Computed values

At the RPBE at r²SCAN's lattice level, C on O's site next to La on Hf's site in HfO2 (space group Pca21) (charge +1, at a 4-fold site of O, C1 symmetry) shows a mean separation of the defect's carbon atom from 2 neighbouring oxygen atoms of 1.514 Å.